Calculated properties

* CaGeS2 (space group Pm), in the unit cell of CaGeSe2: DD-PBE0 computed smallest direct gap 1.399 eV
* Sc2SnGeO7 (space group Cm): PBEsol computed smallest direct gap 3.602 eV